First-principles data

## PtZr2S3Se3 (space group R3, no. 146)
r²SCAN+D3(BJ) results
hole mass (harmonic mean over directions): 0.469 m_e
median energy of the optical transitions: 3.111 eV